Calculated properties

[rev-vdW-DF2//r²SCAN+rVV10] hydroxylated α-Al2O3(0001), with 15.3 bridging OH per nm², reaction O-H* + SiMe4 → O-SiMe3* + CH4 (first ligand exchange), 1.37 nm² cell (remark: not checked against measurements): E(pre-reaction complex) − E(surface) − E(gas-phase reactant) = -0.40 eV, overall reaction energy ΔE (isolated reactants → isolated products) = 0.40 eV, energy of reaction ΔE_r at the most favourable site studied (reactants and products both separated) = -1.08 eV, pre-desorption reaction energy E_rxn (vs. separated reactants) = 0.20 eV, gaseous product desorption energy = 0.21 eV
[HSE06-D3(BJ)//r²SCAN+rVV10] α-cristobalite SiO2(101) with 4.9 single silanols per nm², reaction O-Mn(C5H5)* + NH3 → O-Mn(NH2)* + CpH (co-reactant's ligand exchange; following O-H* + MnCp2 → O-Mn(C5H5)* + CpH; the grafted Mn is bonded to one O and one OH of the surface), 1.63 nm² cell (remark: not checked against measurements; the reference surface isn't in its lowest form): adsorption energy before reaction, E(adsorbed) − E(separated) = -0.98 eV, reaction energy ΔE, separated reactants → separated products = 0.51 eV, pre-desorption reaction energy, from separated reactants to adsorbed products = -0.12 eV, product desorption energy = 0.63 eV
[HSE06-D3(BJ)//r²SCAN+rVV10] β-Si3N4(0001) with 6.0 NH2 and 6.0 NH per nm², reaction Al-N-H* + Ti(NMe2)4 → Al-N-Ti(NMe2)3* + HNMe2 (next cycle's ligand exchange; following N-H* + AlMe3 → N-AlMe2* + CH4 and then N-AlMe2* + NH3 → N-AlMe(NH2)* + CH4 and then N-AlMe(NH2)* + NH3 → N-Al(NH2)2* + CH4; the grafted Al is bonded to one N and two NH2 of the surface), 1.50 nm² cell (remark: not checked against measurements): E(pre-reaction complex) − E(surface) − E(gas-phase reactant) = -0.86 eV, overall reaction energy ΔE (isolated reactants → isolated products) = -0.59 eV, pre-desorption reaction energy E_rxn (vs. separated reactants) = -0.87 eV, gaseous product desorption energy = 0.28 eV
[RPBE//r²SCAN+rVV10] Ge(110), with one H on each top Ge atom, etch step Br2(g) → Br (held as an anion, near the surface but with no covalent bond to it) + Br (on the site's own Ge and its neighbour Ge), with the surface's Ge-Ge (the named bond) parted (the first reaction of Br2 near the Ge-Ge chain bond of (*Ge)(*GeH)2GeBr), 1.36 nm² cell (remark: not checked against measurements): E_ads of the reactant prior to reaction (more negative = stronger binding) = -0.03 eV, reaction energy ΔE_r from the isolated reactants to the product = 1.02 eV